According to r2SCAN+rVV10, B3 MgTe has a density of 3.78 g/cm³, an energy above the lowest-energy combination of other phases of -492 meV atom⁻¹ and a cohesive energy Ec of 3.19 eV atom⁻¹. In the lab, MgTe (phase not stated) shows a cohesive energy of 571 kJ/mol, or 2.96 eV per atom (heats of formation). In the lab, MgTe (wurtzite, P63mc) shows a density of 3.85 g/cm³.

At the hybrid DFT (HSE06) level, monoclinic NiP₂ (C2/c, #15) shows a calculated direct gap Eg^dir of 1.49 eV, a density of 4.55 g/cm³ and an energy above the lowest-energy combination of other phases of -101 meV atom⁻¹. Measurements on it find an optical gap of 0.73 eV (300 K, direct) and a density of 4.62 g/cm³.

At the hybrid DFT (HSE06) level, Mn2Ti3O8 (P4332) shows a calculated direct gap Eg^dir of 3.91 eV, a density of 4.08 g/cm³ and an energy above the lowest-energy combination of other phases of 8 meV atom⁻¹.

At the r2SCAN+rVV10 level, CsRbSe₃ (Cmc2₁, #36) shows a calculated Eg of 1.06 eV.